Fe3Si4 (#12) was studied in DFT-r2SCAN, where its second-order elastic constant C46 equals 16.3 GPa.
Within DFT-r2SCAN, CaY2IrO6 (P21/c) is found to have a total magnetic moment per atom of 0.00 μB per atom.
Within DFT-HSE06, CrSn2F6 (C2/c) is found to have a calculated direct gap Eg^dir of 3.15 eV and a calculated fundamental gap including spin–orbit effects of 3.14 eV.
Ni2MnPtO8 (P2/m) was studied in r2SCAN+U, where its product of resistivity and electron mean free path along the least favourable axis equals 49.6 ×10⁻¹⁶ Ω m² and its degree of transport spin polarisation equals 100 %.
Within DFT-r2SCAN, TiCo4Ga (#216) is found to have a Ti 3d orbital occupancy per atom of 2.9, an occupied Ti 3d band center relative to the Fermi level of -2.33 eV, a Co 3d orbital occupancy per atom of 7.8, an occupied Co 3d band center relative to the Fermi level of -2.94 eV, a Ga 4s orbital occupancy per atom of 1.3 and an occupied Ga 4s band center relative to the Fermi level of -7.67 eV.
Tl3Rh3NpS8 (#166) was studied in DFT-r2SCAN, where its shortest Rh–S bond length equals 2.39 Å, its shortest Np–S bond length equals 2.66 Å and its shortest Tl–S bond length equals 3.16 Å.
Cu2S (R-3m) was studied in DFT-r2SCAN, where its splitting of the top two valence bands equals 0.00 eV.
Within r2SCAN+rVV10, LaGaPo2 (#166) is found to have an electron DOS mass mde of 1.4 m_e, a Nc at room temperature of 4e+19 cm⁻³, an E_CB2 − E_CB1 of 0.78 eV, an effective mass of holes of 0.23 m_e, a hole DOS mass mdh of 0.22 m_e and a NV (300 K) of 2.5e+18 cm⁻³.